First-principles data

CsLiMnTe2 (I-4m2) by r2SCAN+rVV10 (remark: not the ground state) => maximum atom-resolved spin moment 4.554 μ_B